Compound & Space group & System & Functional & E$_{ads}$^RPA(CO) [eV] \\
\hline
HfNbC$_2$ (10$\bar{1}$4) surface & #166 & sites: 2 & RPA, on RPBE's structures & -0.54 \\